DFT results

With DFT (PBEsol), we obtain for ordered AlAs0.75Sb0.25 (Pmm2) a bulk modulus of 67 GPa.
Calculations on MgTiZn (P4/nmm) with DFT (PBEsol) yield an elastic constant C33 of 107.8 GPa, an elastic constant C44 of 60.73 GPa, a Drude plasma energy (mean over directions) of 3.760 eV, a Drude plasma energy (in the basal plane) of 4.230 eV, a Drude plasma energy (along c) of 2.572 eV and a resistivity times mean free path, ρλ (mean over directions) of 14.48 10⁻¹⁶ Ω m².
Calculations on kesterite AZTS with LC-ωPBE (remark: without LO-TO splitting) yield a highest zone-center phonon of 384 cm-1.
With hybrid DFT (HSE06), we obtain for Ga3Al2N4P (Cm) (+1% isotropic strain within the (010) plane) a theoretical smallest direct gap of 1.173 eV, an energy relative to the unstrained cell of 2.825 meV/atom and a mean in-plane stress, positive in tension of 3.621 GPa.